Calculations on the reaction MgCl2(CH3CN)* + 2 H* (on O) → Mg vacancy holding 2 H + MgCl2(CH3CN)(g) at a top Mg atom (originally bonded to 5 O) on clean MgO(100) surface (1.41 nm² surface cell) with r2SCAN+rVV10 (remark: not checked against measurements; a state may be metastable) yield an etch product desorption energy of 2.73 eV.

Calculations on perovskite KTaO3 ((111) film at +2% biaxial strain, space group Cm) with r2SCAN+rVV10 (remark: not checked against measurements) yield a strain energy relative to the unstrained cell of 57.5 meV per formula unit and an average in-plane normal stress (positive in tension) of 7.0 GPa.

Calculations on Ru on Mg's site in Mg3CdTe4 in P-43m (an ordered alloy) with hybrid DFT (HSE06) yield a shortest Ru–Te bond length, q = +2 of 2.53 Å, an off-centre displacement of the Ru atom at charge +2 of 0.02 Å, a shortest Ru–Te bond length, q = +1 of 2.57 Å, an off-centre displacement of the Ru atom at charge +1 of 0.13 Å, a shortest Ru–Te bond length, q = -1 of 2.72 Å and an off-centre displacement of the Ru atom at charge -1 of 0.00 Å.

Calculations on an O atom (of a hydroxyl; neighbours Zn at 1.93 Å (which has 4 O), Zn at 2.01 Å (4 O); H at 0.970 Å; 0.97 Å from the defect) at interstitial H (charge +1; as a hydroxyl; nearest metals Zn at 2.5 Å, Zn at 2.7 Å, Zn at 2.8 Å, Ga at 2.8 Å and Ga at 3.1 Å) in amorphous Ga-Zn oxide (Ga:Zn = 1:2) (1 eV broadening, energy scale calibrated to ZnO's measured peak) with r2SCAN with a full core hole (remark: such values missed their lab check; a learned potential made the glass; includes a lasting rearrangement of the glass) yield a photon energy at which the O K-edge absorption cross section first reaches 0.25 Mb of 533.36 eV, an O K-edge XAS centroid (528–548 eV) of 539.39 eV, an O K-edge XAS peak position (1st of 2 peaks) of 537.5 eV and an E_peak (O K-edge XAS, 2nd of 2 peaks) of 544.3 eV.

With hybrid DFT (HSE06), we obtain for S on O's site next to S on O's site in alpha-quartz SiO2 in P3221 (in its lowest form at each charge) (remark: not checked against measurements) a change in defect formation energy at -1.5% volumetric strain under hydrostatic deformation, charge state 0 of 118 meV, a change in defect formation energy at +1.5% volumetric strain under hydrostatic deformation, charge state 0 of -112 meV, a ΔE_form (-2% biaxial strain, (001) plane, q = 0) of 301 meV, a ΔE_form (+2% biaxial strain, (001) plane, q = 0) of -278 meV, a formation enthalpy change of the defect in charge state 0 with uniaxial loading along [100] to -1% strain, preferred orientation of 41 meV and a formation enthalpy change of the defect in charge state 0 with uniaxial loading along [100] to +1% strain, preferred orientation of -88 meV.

Calculations on the etch step (*N)2(*NH)GeF + HF(g) + H2O(g) → (*N)2GeF2···*NH2 + H2O(g) (HF adding across the Ge-N back bond (to *NH), with H2O as the proton's relay; Ge in place of the reacting Si atom) on β-Si₃N₄(0001) with NH₂ and NH coverages of 6.0 and 6.0 nm⁻² (1.50 nm² surface cell) with RPBE//r2SCAN+rVV10 (remark: r2SCAN+rVV10 missed its lab check on barriers; a proton is already shared or passed in the adsorbed state) yield a forward barrier from the adsorbed state of 1.46 eV and an effective activation energy Ea,eff (largest rise from any state to any subsequent state, desorption included) of 1.46 eV.

Calculations on the point defect Mo_Ga in beta-Ga₂O₃ in C2/m, no. 12 (charge 0, spin 3/2, on the Ga site with 6 O at a mean 2.00 Å, about Cs symmetry, nucleus: O with 2 Ga at 1.82 Å and 1 Mo at 2.06 Å, 2.06 Å from the atom with the most spin) with DD-PBE0 on HSE06 geometries yield a ¹⁷O A_iso of 1.66 MHz, an axial component of the ¹⁷O hyperfine tensor, (A∥ − A_iso)/2 of -1.74 MHz, a ¹⁷O quadrupolar coupling constant CQ of 6.04 MHz and an atomic spin population (Voronoi partitioning) of 0.092 electrons.

With DFT (r2SCAN), we obtain for titanium-doped GeO₂ in the rutile (P42/mnm) structure (Ti on 2.08% of Ge sites, 7.5×10²⁰ Ti atoms per cm³) (neutral dopants arranged periodically, fixed undoped r2SCAN cell, without spin-orbit interaction) (remark: the same calculation in HSE06 missed its lab check) a computed bandgap shift upon doping, measured between the host-like band edges of 0.095 eV.

With r2SCAN+rVV10, we obtain for a P atom (bonded to 3 H, and to Zr of the surface) of intact adsorbed PH3 on hydroxylated monoclinic ZrO₂ (1̄11) facet with 4.5 μ-OH groups per nm² (coverage 0.75 × 10¹⁴ cm⁻²) an internuclear distance of the phosphorus-hydrogen bond of 1.41 Å, a d(P–Zr_surf) of 2.95 Å and a height above the topmost non-hydrogen atom of the adsorbate-free surface of 1.3 Å.

With rev-vdW-DF2, we obtain for the band of the Ge-S stretch of SH bonded to Ge (one mode per cell) at the reacting site after the step S-H* + MoO2Cl2 → S-MoO2Cl* + HCl on (SH + H)/Ge(100)-(2×1) with one pair on every dimer and all pairs oriented alike along the row (cell area 1.3 nm²) (remark: the product may have lower forms) an average length of the stretching bonds of 2.255 Å.

With r2SCAN+rVV10, we obtain for a Hf atom (in Cl2Hf; bonded to 2 Cl, and to 4 O of the surface) of the adsorbed product of the step O-H* + O-HfCl3* → (O)2HfCl2* + HCl (earlier: HfCl4 binds at O-H and loses Cl as HCl) on amorphous HfO2 with 6.7 OH per nm² (coverage 0.84 per nm²) (remark: one small patch, and a learned potential made the glass; the product may have lower forms) a min. Hf-Cl bond distance of 2.42 Å, a maximum Hf–Cl bond length of 2.57 Å, a shortest adsorbate–surface Hf–O distance of 1.94 Å, a Hf-O bond length to surface (max) of 2.24 Å and a height above the topmost non-hydrogen atom of the adsorbate-free surface of -0.9 Å.

Calculations on NH₂ adsorbed on AlN(101̄0) with one OH on each top Al and one H on each top N (molecular adsorption, coverage 1.08 nm⁻²) with r2SCAN+rVV10 (remark: the surface is metastable, as it has a lower form) yield a surface preparation energy (distortion to the adsorption geometry) of 0.15 eV, an E_def(adsorbate) of 0.00 eV, an interaction energy of the deformed adsorbate and surface of -0.57 eV, a non-local dispersion part of the adsorption energy of -0.12 eV, a change in zero-point vibrational energy on adsorption of 0.08 eV and a top harmonic vibrational wavenumber of the adsorbate of 3419 cm-1.

Calculations on the 2×1-reconstructed Si₀.₅Ge₀.₅(100) surface, one H on each dimer atom, after it has adsorbed 3.3 HCl per nm² (1.23 nm² surface cell) with r2SCAN+rVV10 (remark: a rebuilt layer, which a real surface needn't reach; one random arrangement of the alloy) yield an initial-state mean Bader charge of the surface germanium atoms that go on to bond 1 added H of 0.09 e, a mean atoms-in-molecules (AIM) Bader charge after the modification for surface Ge having 1 added H in its coordination shell of 0.45 e, a mean length of the intact back bonds to Ge, Si before the modification (surface Ge bonded to 1 H of the added atoms) of 2.412 Å and a mean length of the intact back bonds to Ge, Si after the modification (surface Ge bonded to 1 H of the added atoms) of 2.385 Å.

With r2SCAN+rVV10, we obtain for the ligand transfer O* + PCl3 → O-PCl2* + Cl*, which hands Cl to a top Y atom (originally bonded to 5 O) on pristine bixbyite Y₂O₃(111) surface (1.94 nm² surface cell) (remark: not checked against measurements) an adsorption energy of the reactant in the initial state, negative when bound of -1.04 eV.

Calculations on the reaction In-O + HF → In-F + H-O of one molecule with one In-O bond in amorphous InGaZnO4 (at one 2.12 Å bond picked for a low transition state, with the attacked In bonded to 6 O, and the leaving O to 1 Zn and 2 In at angles of 116° and 138° to the bond) with PBE0-D3(BJ) on r2SCAN+rVV10 geometries (remark: a learned potential made the glass; the molecule falls apart with no barrier; the attacked bond doesn't fully break) yield a computed product-state energy gap of the cell at the Gamma point of 3.29 eV.

With RPBE, we obtain for V diffusion along the Σ7 (21-30)[0001] symmetric tilt grain boundary in hcp Ru (remark: the same calculation in r2SCAN missed its lab check) an E_seg relative to the most stable bulk Ru site (negative = bound) of -0.41 eV.

Calculations on an In atom (bonded to 6 O; 2.66 Å from the defect) at interstitial H (charge +1; as a hydroxyl; nearest metals In at 2.5 Å, Ga at 2.6 Å, In at 2.7 Å, In at 2.7 Å and In at 2.7 Å) in amorphous InGaZnO_x (In/Ga/Zn molar ratio 3/1/1) with LAK on r2SCAN geometries (remark: such values missed their lab check, which had only other elements; a learned potential made the glass) yield a C_Q (e²qQ/h) of ¹¹⁵In of 153 MHz.

Calculations on the point defect Moᵢ in argutite (GeO₂) (most stable configuration on the diffusion path) with DFT (PBEsol) (remark: a rival form or path lies close; the supercell may bias an open shell's anisotropy; not checked against measurements) yield a lowest diagonal component of the elastic dipole tensor in its principal axes, for charge state +2 and a Fermi level at the valence band edge (positive if it swells the crystal) of 38.7 eV, a middle principal elastic dipole moment at charge +2, Fermi level at VBM (sign convention: positive expands the crystal) of 43.9 eV and a highest principal component of the elastic dipole tensor, P_max (charge state +2, Fermi level at the valence band maximum, positive for expansion of the host) of 50.2 eV.

Calculations on Mg migration by the vacancy mechanism in HfN in Fm-3m (on Hf's site, paired with a vacancy of Hf) with RPBE on r2SCAN geometries (remark: not checked against measurements) yield a solute–vacancy binding enthalpy at 0 K (positive when the pair is bound) of 0.02 eV.

With transition-state theory on r2SCAN+rVV10, we obtain for one Cl atom on free-standing graphene with a divacancy whose 4 rim atoms are replaced by N (remark: not checked against measurements; a lower site may be missing; the atom probably desorbs more easily than it passes; rough, by a factor of ten or more; no tunnelling) a lg(k_cross/s⁻¹) for the barrier through the sheet (from the landing site, 25 °C) of -40.3, a log10 of the attempt frequency in s⁻¹ for penetrating the sheet from the landing site, 25 °C of 11.3, a lg(k_cross/s⁻¹) for the barrier through the sheet (from the landing site, 400 °C) of -11.5 and a log10 of the attempt frequency in s⁻¹ for penetrating the sheet from the landing site, 400 °C of 11.3.

Calculations on a nearest-neighbor Ge_Al–Hf_Al pair in α-Al₂O₃ (charge -1, spin 1/2, about C3 symmetry, nucleus: Al with 6 O at 1.86 to 1.99 Å, 3.33 Å from the atom with the most spin) with DD-PBE0 on HSE06 geometries yield a ²⁷Al quadrupolar coupling constant of 2.54 MHz and an atomic spin population (Voronoi partitioning) of 0.010 electrons.

With DFT (r2SCAN), we obtain for Cu₄La₅As₄O₄Cl₂ in I4/mmm, no. 139 (r2SCAN-optimized geometry) an average carrier speed at the Fermi level of 5.04 ×10⁵ m/s.

With optB88-vdW//rev-vdW-DF2, we obtain for C₂H₅* splitting into CH₃* and CH₂* on the (110) facet of D0₂₃-ZrAl₃, Al-terminated (remark: not checked against measurements) a reaction energy relative to isolated adsorbed species, without coadsorbate interactions of -0.35 eV.

Calculations on the aqueous cleavage of the Si-Br bond of Si(SiH3)3-Br (a cluster model of silicon after a halogen's etch) by HF (4 further explicit waters, etchant at 1 mol/L, associative path) with ωB97M-V/SMD//B3LYP-D4 (remark: this method missed its lab check; no saddle was found, so a constrained structure stands in for it) yield a ΔG(isolated reactants → transition state 2) for cleavage of the Si–Br bond at 25 °C of -6.6 kJ/mol.